| compound | symmetry | case | method | remark | result |
|---|---|---|---|---|---|
| Ge | Fd-3m | Cu on Ge's site at the 90° Shockley partial, Burgers vector 1/6⟨112⟩, line along ⟨110⟩, glide plane (111), core structure: glide set, with the single-period reconstruction, one defect per 16.1 Å of line | r²SCAN | not checked against measurements | transition level above the bulk valence band (0/-1, in the bulk) 0.06 eV; transition level above the bulk valence band (-1/-2, in the bulk) 0.25 eV |
| boron phosphide (BP) | F-43m, No. 216 | Ge substituting for P at the B core of a 30° Shockley partial, Burgers vector 1/6⟨112⟩, line along ⟨110⟩, glide plane (111), core structure: glide set, with its core atoms paired along the line, one defect per 12.8 Å of line | HSE06 on r2SCAN geometries | not checked against measurements; includes the potential of a charged line, which depends on the cell | transition level above the bulk valence band (+1/0, at the core) 0.19 eV; transition level above the bulk valence band (0/-1, at the core) 0.57 eV |
| gallium nitride (GaN) | P63mc, No. 186 | Ga-site Mg at an a-type TED, Burgers vector 1/3⟨11-20⟩, line along [0001], glide plane (1-100), core structure: 8 ring, one defect per 10.4 Å of line | r²SCAN | not checked against measurements | transition level above the bulk valence band (0/-1, at the core) 0.59 eV; transition level above the bulk valence band (0/-1, in the bulk) 0.07 eV |
| indium phosphide (InP) | F-43m, No. 216 | V_P defect at the 90° Shockley partial with In core, Burgers vector 1/6⟨112⟩, line along ⟨110⟩, glide plane (111), core structure: glide set, with the double-period reconstruction, one defect per 16.7 Å of line | r²SCAN | not checked against measurements; includes the potential of a charged line, which depends on the cell | transition level above the bulk valence band (+1/0, at the core) 0.97 eV |
| silicon (Si) | Fd-3m, No. 227 | interstitial H at the Frank partial of vacancy type, Burgers vector 1/3⟨111⟩, line along ⟨110⟩, fault plane (111), core structure: 5/7 ring, with every atom fourfold, one defect per 15.4 Å of line | r²SCAN | not checked against measurements | transition level above the bulk valence band (+1/0, at the core) 0.30 eV; transition level above the bulk valence band (0/-1, at the core) 0.46 eV; transition level above the bulk valence band (+1/-1, in the bulk) 0.56 eV |
| silicon carbide (SiC) | P63mc, No. 186 | Cl_C at the C core of the basal-plane 90° Shockley partial dislocation, 4H polytype, Burgers vector 1/3⟨1-100⟩, line along ⟨11-20⟩, glide plane (0001), core structure: glide set, with the double-period reconstruction, one defect per 12.3 Å of line | r²SCAN | not checked against measurements | transition level above the bulk valence band (0/-1, in the bulk) 2.45 eV |
| aluminum nitride (AlN) | P63mc, No. 186 | Al-site Sn at an a-type TED, Burgers vector 1/3⟨11-20⟩, line along [0001], glide plane (1-100), core structure: 4 ring, one defect per 10.0 Å of line | r²SCAN | not checked against measurements | transition level above the bulk valence band (+1/-1, at the core) 2.21 eV; transition level above the bulk valence band (+1/-1, in the bulk) 3.92 eV |
| AlAs | F-43m | As on Al's site at the Al core of the 30° Shockley partial, Burgers vector 1/6⟨112⟩, line along ⟨110⟩, glide plane (111), core structure: glide set, with its core atoms paired along the line, one defect per 16.1 Å of line | HSE06 on r2SCAN geometries | not checked against measurements; includes the potential of a charged line, which depends on the cell | transition level above the bulk valence band (+2/+1, at the core) 1.16 eV; transition level above the bulk valence band (+1/0, at the core) 1.49 eV |